Computed values

melt-quenched amorphous InGaZnO4 (quench rate 3 K/ps), O atom (bonded to 1 In, 1 Ga and 1 Zn at 1.83 to 2.12 Å), melt-quench model no. 2, without defects
functional: r²SCAN
remark: such values missed their lab check; a learned potential made the glass
C_Q (e²qQ/h) of ¹⁷O: 3.50 MHz
quadrupole asymmetry parameter η: 0.37